First-principles data

Formula  Symmetry  Functional  Result
CsCeMnSe3  Cmcm, no. 63  r2SCAN+rVV10 shifted to the HSE06 gap  refractive index extrapolated to infinite wavelength 2.09; ion-clamped dielectric constant 4.37; n(589 nm) 2.16; long-wavelength refractive-index anisotropy 0.133; 589 nm birefringence 0.160; V_d 20
Zr2B  R3m, no. 160  r²SCAN  density of states at the Fermi level 0.59 per eV per atom